DFT results

compound  symmetry  case  method  work function [eV]
Hf$_{5}$C$_{4}$N(100) surface  C2/m  14.1 Å thin film  GAM  4.01